Computed values

## (001)-oriented monoclinic HfO2 on amorphous SiO2, Hf atom (bonded to 5 O at 1.93 to 2.28 Å; 2.0 Å from the defect's centre; 1.2 Å into the monoclinic HfO2 from the interface) at an O vacancy (charge 0; 2.5 Å into the monoclinic HfO2 from the interface) in a stack
HSE06 ΔSCF results
remark: atoms' shifts narrowly missed their lab check; one small model of the interface; the frozen core made Hf's shifts 21% too large in test molecules
Hf 4f core-level shift relative to the same atom in the defect-free structure: -0.68 eV